PBEsol ΔSCF on HSE06+D3(BJ) geometries run on amorphous HfO2/monolayer MoS2 stack, Mo atom (bonded to 5 S at 2.38 to 2.39 Å and 1 Cl at 2.45 Å; bonded to the added Cl; 3.1 Å into the monolayer MoS2 from the other interface) at Cl on S's site with added H (charge +2; 0.6 Å into the monolayer MoS2 from the interface) in a stack (remark: atoms' shifts narrowly missed their lab check; one small model of the interface) finished: Mo 3d core-level binding energy shift, referenced to the mean line inside monolayer MoS2 without the defect = 0.53 eV, initial-state part of the Mo 3d shift (relative to the mean line inside the monolayer MoS2 without the defect) = 0.63 eV, final-state (screening) part of the Mo 3d shift (relative to the mean line inside the monolayer MoS2 without the defect) = -0.10 eV
PBEsol ΔSCF on r2SCAN geometries run on 2H-molybdenum disulfide (space group P63/mmc, no. 194), titanium–chlorine defect pair (TiMo–ClS), 2H polytype, at the measured lattice, charge -1, atom: Mo with 5 S at 2.38 to 2.40 Å and 1 Cl at 2.47 Å, 2.5 Å from the defect (remark: such values missed their lab check, which had only other elements) finished: binding-energy shift of the Mo 3d photoemission peak from its position in the defect-free material = -0.37 eV